Computed values

Compound, Space group, Case, Method, Remark, Volume per atom [Å³/atom]
SnPb3Se3Te, R3m, -3% biaxial strain in the (0001) plane, r²SCAN, doubtful: the cell's symmetry or starting geometry may have kept it from a lower structure, 29.3